| crystal | symmetry | case | method | remark | result |
|---|---|---|---|---|---|
| Ge2Bi2Se5 | #8 | - | GGA-PBEsol | doubtful: the gap is so narrow that the bands may be inverted | hole mass (harmonic mean over directions) 0.220 m_e |
| NaCl-type KBr | - | (001) facet, slab thickness = 9.8 Å | WC | - | surface energy 0.10 J/m² |